crystal  symmetry  case  functional  remark  result
molybdenite (MoS₂)  #194  (O_S + Ti_Mo) complex, 2H phase, at the experimental lattice parameters, q = 0  r2SCAN  -  q_Bader(S) for one atom 2.4 Å from the defect center -0.69 e; mean Bader charge per atom for 2 Mo atoms lying 2.4 Å from the defect center 1.40 e; mean Bader charge per atom for 2 S atoms lying 2.7 Å from the defect center -0.72 e; mean Bader charge per atom for 2 S atoms lying 3.2 Å from the defect center -0.71 e; mean Bader charge per atom for 2 Mo atoms lying 3.4 Å from the defect center 1.26 e; mean Bader charge per atom for 2 S atoms lying 3.4 Å from the defect center -0.64 e
TaN  #187  Sn_N  RPBE on r2SCAN geometries  not checked against measurements; may not be converged with the cell's size  solution energy of Sn relative to bulk Sn and N₂ 11.26 eV
WSi₂  -  step edge parallel to [11̄0] between (110) terraces, C11b, no reconstruction, single-height step  r2SCAN+rVV10 on rescaled PBEsol geometries  not checked against measurements; not converged with the slab's thickness or the k-mesh; the unreconstructed terrace may be unstable against steps; not resolved from the numerical error  A in the step energy per length β(w) = β0 + A/w² (w = terrace width) -461 meV Å
w-AlN  -  Co_Al, charge -2, spin 1, about C1 symmetry, nucleus: Co with 4 N at 2.06 to 2.14 Å, part of the defect and with the most spin  PBEsol on HSE06 geometries  -  ∫(ρ↑ − ρ↓) dV over the atom's Voronoi cell 1.833 electrons
CH₃C(CH)O on the (100) surface of iridium  -  -  r2SCAN+rVV10//rev-vdW-DF2  the same calculation in rev-vdW-DF2 missed its lab check  formation energy referenced to gas-phase CH₄, H₂O and H₂ 1.90 eV
bare Cu(111)  -  surface Cu atom (bonded to 9 Cu, and to Nb of the adsorbate; level with the adsorbate-free surface's top heavy atom) beside intact adsorbed NbF5, coverage 1.14 per nm²  r2SCAN+rVV10  -  smallest bond length d(Cu–Cu) 2.48 Å; d_max(Cu–Cu) 2.53 Å; Cu–Nb(ads) bond length 3.06 Å
F on O's site in amorphous In-Ga-Zn oxide (In:Ga:Zn = 2:1:2)  -  mean over sites  DD-PBE0  a learned potential made the glass; not checked against measurements; some of the neutral vacancies are shallow in r2SCAN, and may ionise in a larger cell  Fermi level, counted upwards from the conduction band minimum, at which the ion takes two electrons and parts into a neutral O vacancy and a distant ion (charge +1) 0.40 eV
amorphous In-Ga-Zn-O (In:Ga:Zn = 4:1:1)  -  In atom (bonded to 6 O; 3.63 Å from the defect) at an O vacancy (charge 0; the missing O was bonded to 4 In; nearest metals In at 1.6 Å, In at 1.9 Å, In at 2.0 Å, In at 2.7 Å and In at 3.6 Å)  LAK on r2SCAN geometries  such values missed their lab check, which had only other elements; a learned potential made the glass  ¹¹⁵In NMR quadrupolar coupling parameter C_Q -239 MHz